Calculated properties

When Cu3GaS4 (space group I-42m) is calculated with DFT-r2SCAN, the cutoff MFP giving half of the total lattice thermal conductivity at 300 K by the BTE with the r2SCAN meta-GGA is 241.8 nm and the four-phonon scattering fraction for heat-carrying modes at 300 K from the Boltzmann transport equation with r2SCAN is 19.0 %.
When AlGeTe3 (space group P-31m) is calculated with r2SCAN+rVV10, the cutoff MFP giving half of the total lattice thermal conductivity at 300 K by the BTE with the r2SCAN meta-GGA is 44.5 nm and the four-phonon scattering fraction for heat-carrying modes at 300 K from the Boltzmann transport equation with r2SCAN is 5.2 %.
We ran DFT-r2SCAN on germanium(IV) selenide (GeSe2) (space group Fd-3m) and found that its cutoff MFP giving half of the total lattice thermal conductivity at 300 K by the BTE with the r2SCAN meta-GGA is 27.5 nm and its four-phonon scattering fraction for heat-carrying modes at 300 K from the Boltzmann transport equation with r2SCAN is 4.3 %.
When RuIr2Te6 (space group C2/m) is calculated with DFT-r2SCAN, the cutoff MFP giving half of the total lattice thermal conductivity at 300 K by the BTE with the r2SCAN meta-GGA is 64.3 nm and the four-phonon scattering fraction for heat-carrying modes at 300 K from the Boltzmann transport equation with r2SCAN is 5.1 %.
We ran DFT-r2SCAN on NiCr2S4 (space group C2/m) and found that its cutoff MFP giving half of the total lattice thermal conductivity at 300 K by the BTE with the r2SCAN meta-GGA is 33.2 nm and its four-phonon scattering fraction for heat-carrying modes at 300 K from the Boltzmann transport equation with r2SCAN is 5.7 %.
When Hf6PtC4 (space group Cmcm) is calculated with r2SCAN+rVV10, the cutoff MFP giving half of the total lattice thermal conductivity at 300 K by the BTE with the r2SCAN meta-GGA is 51.1 nm and the four-phonon scattering fraction for heat-carrying modes at 300 K from the Boltzmann transport equation with r2SCAN is 4.8 %.
We ran DFT-r2SCAN on Gd3MgO (space group Pm-3m) and found that its cutoff MFP giving half of the total lattice thermal conductivity at 300 K by the BTE with the r2SCAN meta-GGA is 40.5 nm and its four-phonon scattering fraction for heat-carrying modes at 300 K from the Boltzmann transport equation with r2SCAN is 12.3 %.
We ran DFT-r2SCAN on CeHf7O16 (space group P-1) and found that its cutoff MFP giving half of the total lattice thermal conductivity at 300 K by the BTE with the r2SCAN meta-GGA is 31.9 nm and its four-phonon scattering fraction for heat-carrying modes at 300 K from the Boltzmann transport equation with r2SCAN is 6.0 %.
We ran DFT-r2SCAN on Cu6CdFe2Sn3S12 (space group I-4) and found that its cutoff MFP giving half of the total lattice thermal conductivity at 300 K by the BTE with the r2SCAN meta-GGA is 144.3 nm and its four-phonon scattering fraction for heat-carrying modes at 300 K from the Boltzmann transport equation with r2SCAN is 17.1 %.
We ran r2SCAN+rVV10 on NiHfCl6 (space group P-31c) and found that its cutoff MFP giving half of the total lattice thermal conductivity at 300 K by the BTE with the r2SCAN meta-GGA is 28.1 nm and its four-phonon scattering fraction for heat-carrying modes at 300 K from the Boltzmann transport equation with r2SCAN is 7.8 %.
We ran r2SCAN+rVV10 on aluminium monosulfide (AlS) (space group P63/mmc) and found that its cutoff MFP giving half of the total lattice thermal conductivity at 300 K by the BTE with the r2SCAN meta-GGA is 116.4 nm, its κ_L (avg., isotopically pure, 300 K, r2SCAN-BTE) is 40.38 W m⁻¹ K⁻¹ and its four-phonon scattering fraction for heat-carrying modes at 300 K from the Boltzmann transport equation with r2SCAN is 10.9 %.
We ran DFT-r2SCAN on InAlO2 (space group R-3m) and found that its cutoff MFP giving half of the total lattice thermal conductivity at 300 K by the BTE with the r2SCAN meta-GGA is 49.6 nm and its four-phonon scattering fraction for heat-carrying modes at 300 K from the Boltzmann transport equation with r2SCAN is 9.6 %.
We ran r2SCAN+rVV10 on HgIn2GeAs4 (space group I-42m) and found that its cutoff MFP giving half of the total lattice thermal conductivity at 300 K by the BTE with the r2SCAN meta-GGA is 52.0 nm and its four-phonon scattering fraction for heat-carrying modes at 300 K from the Boltzmann transport equation with r2SCAN is 25.9 %.
When ZrTiInN (space group P-3m1) is calculated with DFT-r2SCAN, the cutoff MFP giving half of the total lattice thermal conductivity at 300 K by the BTE with the r2SCAN meta-GGA is 37.7 nm and the four-phonon scattering fraction for heat-carrying modes at 300 K from the Boltzmann transport equation with r2SCAN is 7.0 %.
When GdSnTe (space group P4/nmm) is calculated with r2SCAN+rVV10, the cutoff MFP giving half of the total lattice thermal conductivity at 300 K by the BTE with the r2SCAN meta-GGA is 17.4 nm and the four-phonon scattering fraction for heat-carrying modes at 300 K from the Boltzmann transport equation with r2SCAN is 17.0 %.
When hafnium(IV) oxide (HfO2) (space group P-3m1) is calculated with r2SCAN+rVV10, the cutoff MFP giving half of the total lattice thermal conductivity at 300 K by the BTE with the r2SCAN meta-GGA is 24.7 nm and the four-phonon scattering fraction for heat-carrying modes at 300 K from the Boltzmann transport equation with r2SCAN is 8.0 %.
When CuHg2InSe4 (space group Cm) is calculated with DFT-r2SCAN, the cutoff MFP giving half of the total lattice thermal conductivity at 300 K by the BTE with the r2SCAN meta-GGA is 6.3 nm and the four-phonon scattering fraction for heat-carrying modes at 300 K from the Boltzmann transport equation with r2SCAN is 33.9 %.
We ran DFT-r2SCAN on BaSr2Y6O12 (space group P-6) and found that its cutoff MFP giving half of the total lattice thermal conductivity at 300 K by the BTE with the r2SCAN meta-GGA is 9.1 nm, its κ_L (avg., isotopically pure, 300 K, r2SCAN-BTE) is 2.97 W m⁻¹ K⁻¹ and its four-phonon scattering fraction for heat-carrying modes at 300 K from the Boltzmann transport equation with r2SCAN is 8.0 %.
When Ca2GdO3 (space group P-3m1) is calculated with r2SCAN+rVV10, the cutoff MFP giving half of the total lattice thermal conductivity at 300 K by the BTE with the r2SCAN meta-GGA is 46.3 nm and the four-phonon scattering fraction for heat-carrying modes at 300 K from the Boltzmann transport equation with r2SCAN is 6.3 %.
When Ca5Nb4O15 (space group P-3c1) is calculated with DFT-r2SCAN, the cutoff MFP giving half of the total lattice thermal conductivity at 300 K by the BTE with the r2SCAN meta-GGA is 11.7 nm and the four-phonon scattering fraction for heat-carrying modes at 300 K from the Boltzmann transport equation with r2SCAN is 16.6 %.
When 1T-PtSe2 (space group P-3m1) is calculated with r2SCAN+rVV10, the cutoff MFP giving half of the total lattice thermal conductivity at 300 K by the BTE with the r2SCAN meta-GGA is 86.9 nm and the four-phonon scattering fraction for heat-carrying modes at 300 K from the Boltzmann transport equation with r2SCAN is 4.0 %.
When Mn5O8 (space group C2/m) is calculated with DFT-r2SCAN, the cutoff MFP giving half of the total lattice thermal conductivity at 300 K by the BTE with the r2SCAN meta-GGA is 46.2 nm and the four-phonon scattering fraction for heat-carrying modes at 300 K from the Boltzmann transport equation with r2SCAN is 5.7 %.
When LYBO (Li6Y(BO3)3) (space group P21/c) is calculated with DFT-r2SCAN, the cutoff MFP giving half of the total lattice thermal conductivity at 300 K by the BTE with the r2SCAN meta-GGA is 21.9 nm, the κ_L (avg., isotopically pure, 300 K, r2SCAN-BTE) is 2.07 W m⁻¹ K⁻¹ and the four-phonon scattering fraction for heat-carrying modes at 300 K from the Boltzmann transport equation with r2SCAN is 15.9 %.
We ran DFT-r2SCAN on Bi2MnScO6 (space group C2/c) and found that its cutoff MFP giving half of the total lattice thermal conductivity at 300 K by the BTE with the r2SCAN meta-GGA is 14.3 nm and its four-phonon scattering fraction for heat-carrying modes at 300 K from the Boltzmann transport equation with r2SCAN is 14.5 %.
When Cu3GaTe4 (space group Pmn21) is calculated with r2SCAN+rVV10, the cutoff MFP giving half of the total lattice thermal conductivity at 300 K by the BTE with the r2SCAN meta-GGA is 107.4 nm and the four-phonon scattering fraction for heat-carrying modes at 300 K from the Boltzmann transport equation with r2SCAN is 19.7 %.
We ran DFT-r2SCAN on Mg3MnTe4 (space group P-4m2) and found that its cutoff MFP giving half of the total lattice thermal conductivity at 300 K by the BTE with the r2SCAN meta-GGA is 176.9 nm and its four-phonon scattering fraction for heat-carrying modes at 300 K from the Boltzmann transport equation with r2SCAN is 19.3 %.
We ran r2SCAN+rVV10 on CuCd2GaSe2S2 (space group Cm) and found that its cutoff MFP giving half of the total lattice thermal conductivity at 300 K by the BTE with the r2SCAN meta-GGA is 18.9 nm and its four-phonon scattering fraction for heat-carrying modes at 300 K from the Boltzmann transport equation with r2SCAN is 27.5 %.
We ran DFT-r2SCAN on Cu2CdSnSe3S (space group Cm) and found that its cutoff MFP giving half of the total lattice thermal conductivity at 300 K by the BTE with the r2SCAN meta-GGA is 203.0 nm and its four-phonon scattering fraction for heat-carrying modes at 300 K from the Boltzmann transport equation with r2SCAN is 18.3 %.
When K3MnO3 (space group P21/c) is calculated with DFT-r2SCAN, the cutoff MFP giving half of the total lattice thermal conductivity at 300 K by the BTE with the r2SCAN meta-GGA is 11.7 nm and the four-phonon scattering fraction for heat-carrying modes at 300 K from the Boltzmann transport equation with r2SCAN is 8.3 %.
When huebnerite manganese tungsten oxide is calculated with DFT-r2SCAN, the cutoff MFP giving half of the total lattice thermal conductivity at 300 K by the BTE with the r2SCAN meta-GGA is 21.5 nm and the four-phonon scattering fraction for heat-carrying modes at 300 K from the Boltzmann transport equation with r2SCAN is 5.0 %.
When Ba2In2Se5 (space group Pbca) is calculated with DFT-r2SCAN, the cutoff MFP giving half of the total lattice thermal conductivity at 300 K by the BTE with the r2SCAN meta-GGA is 27.4 nm and the four-phonon scattering fraction for heat-carrying modes at 300 K from the Boltzmann transport equation with r2SCAN is 6.5 %.
When Y2Mn2O7 (space group Fd-3m) is calculated with DFT-r2SCAN, the cutoff MFP giving half of the total lattice thermal conductivity at 300 K by the BTE with the r2SCAN meta-GGA is 55.5 nm and the four-phonon scattering fraction for heat-carrying modes at 300 K from the Boltzmann transport equation with r2SCAN is 15.8 %.